Simulation summary

transition-state theory on RPBE with PBEsol's prefactor gives a single Rh adatom at an A-type step on Rh(111) with 50% Ru in the edge row, at every other site (remark: the same calculation in r2SCAN+rVV10 missed its lab check on barriers; the slab's magnetism may be an artefact; the added element's arrangement is assumed) a Γ_edge per path for hops along the step foot at 25 °C of 0.049 s⁻¹, a Γ_edge per path for hops along the step foot at 100 °C of 31 s⁻¹, a Γ_edge per path for hops along the step foot at 250 °C of 50000 s⁻¹ and a Γ_edge per path for hops along the step foot at 400 °C of 3e+06 s⁻¹.